Computed values

Q: What does r2SCAN meta-GGA give for rhombohedral NiPd$_{3}$As$_{8}$ (No. 148)?
A: The volume is 17.7 Å³ per atom.

Task: estimate the r2SCAN meta-GGA result for tetragonal ordered RhIn$_{0.25}$Ga$_{0.75}$ (No. 139).
Answer: resistivity times mean free path along worst axis 18.0 ×10⁻¹⁶ Ω m²

Q: What does r2SCAN meta-GGA give for tetragonal VMn$_{3}$Ir$_{12}$ (No. 123)?
A: The net moment is 0.18 μB per atom.

Q: What does HSE06 hybrid DFT give for GdHICl (P-3m1)?
A: The calculated least direct gap is 4.31 eV and the calculated band gap with spin-orbit coupling is 3.84 eV.

Q: What does r2SCAN meta-GGA give for Ba6Cu11F34 (P-1)?
A: The gap slope with pressure is -43.0 meV/GPa, the calculated gap slope with log volume is 2.47 eV, the calculated least direct gap slope with log volume is 2.47 eV, the log moment slope with log volume is 0.07 and the hydrostatic bulk modulus is 57.4 GPa.

Task: estimate the r²SCAN+U result for orthorhombic MnTi$_{2}$SbO$_{8}$ (No. 65).
Answer: electrons per atom (filled shells, Sb 5p) 1.0, band centre from the valence band top (filled shells, Sb 5p) -5.88 eV, electrons per atom (filled shells, O 2p) 5.0 and band centre from the valence band top (filled shells, O 2p) -3.60 eV

Q: What does r²SCAN+U give for tetragonal Bi$_{2}$CoFeO$_{6}$ (No. 99)?
A: The calculated least direct gap is 2.09 eV and the calculated band gap with spin-orbit coupling is 1.64 eV.

Q: What does r²SCAN+U give for SrFe2O4 (P21/c)?
A: The electrons per atom (filled shells, Fe 3d) is 5.7, the band centre from the valence band top (filled shells, Fe 3d) is -4.66 eV, the electrons per atom (filled shells, O 2p) is 5.2 and the band centre from the valence band top (filled shells, O 2p) is -2.14 eV.

Task: estimate the r²SCAN shifted to the HSE06 gap result for BaMgBe2Cl8 (R-3).
Answer: refractive index at long wavelengths 1.76, electronic permittivity 3.08, refractive index at 589 nm 1.78, birefringence at long wavelengths 0.007, birefringence at 589 nm 0.008 and Abbe number 51

Task: estimate the r²SCAN+U result for tetragonal RaCe$_{2}$Mn$_{2}$O$_{7}$ (No. 139).
Answer: calculated band gap with spin-orbit coupling 0.00 eV

Q: What does r2SCAN meta-GGA give for triclinic Ag$_{5}$O$_{2}$(PO$_{4}$)$_{2}$ (No. 2)?
A: The largest spin moment within a sphere is 0.27 μB.

Q: What does r2SCAN meta-GGA give for monoclinic Ag$_{3}$PtF$_{7}$ (No. 8)?
A: The mean Bader basin volume (Ag) is 18.6 Å³, the mean Bader basin volume (Pt) is 12.3 Å³ and the mean Bader basin volume (F) is 13.0 Å³.

Task: estimate the r2SCAN meta-GGA result for MgHf5Ru6 (Immm).
Answer: reflectance (450 nm) 45 %, reflectance (550 nm) 48 %, reflectance (633 nm) 51 % and reflectance (650 nm) 50 %

Task: estimate the r2SCAN meta-GGA result for monoclinic Bi(SO$_{3}$)F (No. 11).
Answer: energy of formation -1.55 eV per atom

Task: estimate the r2SCAN meta-GGA result for monoclinic Pt$_{3}$InGa$_{2}$ (No. 11).
Answer: electrons per atom (filled shells, Ga 4s) 1.2, band centre from the Fermi level (filled shells, Ga 4s) -6.97 eV, electrons per atom (filled shells, Ga 4p) 2.0 and band centre from the Fermi level (filled shells, Ga 4p) -4.28 eV

Q: What does r²SCAN shifted to the HSE06 gap give for monoclinic Na$_{3}$Sc$_{2}$TcO$_{6}$ (No. 12)?
A: The refractive index at long wavelengths is 1.99, the electronic permittivity is 3.97, the refractive index at 589 nm is 2.06, the birefringence at long wavelengths is 0.221, the birefringence at 589 nm is 0.272 and the onset of direct absorption at 1 per μm is 3.40 eV.

Q: What does r²SCAN+U give for tetragonal Mn2CeGe4O12 (P4/nbm, no. 125)?
A: The mean Bader charge (Ce) is 2.53 e, the mean Bader charge (Mn) is 1.59 e, the mean Bader charge (Ge) is 2.48 e and the mean Bader charge (O) is -1.30 e.

Task: estimate the r2SCAN meta-GGA result for trigonal Ti$_{3}$NbAl$_{2}$ (No. 164).
Answer: energy of formation -0.36 eV per atom

Q: What does r2SCAN meta-GGA give for tetragonal Mg$_{2}$Ag$_{6}$In (No. 136)?
A: The states at the Fermi level is 0.28 per eV per atom.

Q: What does r2SCAN meta-GGA give for monoclinic Li$_{3}$PaZr$_{2}$S$_{6}$ (No. 12)?
A: The nearest neighbours (Li–S) is 2.59 Å, the nearest neighbours (Zr–S) is 2.63 Å and the nearest neighbours (Pa–S) is 2.70 Å.

Task: estimate the r²SCAN+rVV10 result for rhombohedral Ag$_{4}$CuCl$_{5}$ (No. 160).
Answer: energy above hull 89 meV/atom, cohesive energy 2.91 eV/atom and density 4.76 g/cm³

Task: estimate the r2SCAN meta-GGA result for rhombohedral TiNb$_{3}$Fe$_{8}$ (No. 160).
Answer: bulk modulus 164 GPa

Q: What does r2SCAN meta-GGA give for hexagonal Ti$_{4}$SnSbN$_{2}$ (No. 187)?
A: The mean Bader basin volume (Ti) is 9.9 Å³, the mean Bader basin volume (Sn) is 26.5 Å³, the mean Bader basin volume (Sb) is 25.4 Å³ and the mean Bader basin volume (N) is 12.3 Å³.

Task: estimate the r2SCAN meta-GGA result for cubic Sc$_{2}$MgAg (No. 225).
Answer: mean Bader basin volume (Sc) 14.3 Å³, mean Bader basin volume (Mg) 17.0 Å³ and mean Bader basin volume (Ag) 39.6 Å³

Q: What does r²SCAN+U give for AgCoRuF6 (P-31c)?
A: The field gradient Vzz (Ag) is -2.61 ×10²¹ V/m², the field gradient's asymmetry (Ag) is 0.00, the field gradient Vzz (Co) is 9.35 ×10²¹ V/m², the field gradient's asymmetry (Co) is 0.00, the quadrupole coupling size (Co) is 95.0 MHz and the highest NQR line (Co) is 20.3 MHz.

Q: What does HSE06 hybrid DFT give for orthorhombic CuClF (No. 59)?
A: The calculated least direct gap is 3.26 eV.

Task: estimate the r²SCAN+U+rVV10 shifted to the HSE06 gap result for orthorhombic TlFeBr$_{3}$ (No. 62).
Answer: refractive index at long wavelengths 2.14, electronic permittivity 4.60, refractive index at 589 nm 2.22, birefringence at long wavelengths 0.028, birefringence at 589 nm 0.032 and Abbe number 19

Q: What does r2SCAN meta-GGA give for rhombohedral Sc$_{8}$Ge$_{3}$PSe$_{4}$ (No. 166)?
A: The bulk modulus is 84 GPa.

Q: What does r²SCAN shifted to the HSE06 gap give for trigonal AgScSe$_{2}$ (No. 164)?
A: The refractive index at 589 nm (across c) is 3.60 and the refractive index at 589 nm (along c) is 3.74.

Task: estimate the r2SCAN meta-GGA result for Ta4Nb4V (I4/mmm).
Answer: field gradient Vzz (Ta) 1.93 ×10²¹ V/m², field gradient's asymmetry (Ta) 0.03, quadrupole coupling size (Ta) 148 MHz, highest NQR line (Ta) 31.8 MHz, field gradient Vzz (Nb) 0.50 ×10²¹ V/m² and field gradient's asymmetry (Nb) 0.28

Task: estimate the HSE06 hybrid DFT result for cubic SnFeBa2O6 (Fm-3m, no. 225).
Answer: calculated band gap 0.00 eV

Task: estimate the r²SCAN+rVV10 result for monoclinic Rb$_{3}$CmBr$_{6}$ (No. 14).
Answer: sizes of spin moments (with spin-orbit coupling, Cm) 6.58 μB and net spin moment (with spin-orbit coupling) 6.84 μB per formula unit